Calculated properties

We ran r2SCAN+rVV10 on rocksalt MgO with 1 Mg replaced by Ba in a supercell of 16 formula units (fully relaxed) (remark: not checked against measurements) and found that its energy relative to 0.937 rock-salt MgO + 0.063 rock-salt BaO is 314.7 meV per formula unit.